First-principles data

DFT-r2SCAN gives a thin film exposing the (100) face of SrScSn (thickness: approx. 7 Å, indexing: ordered cell, substitution: Mn for outermost Sc) a net magnetic moment μ of 0.98 μB/atom.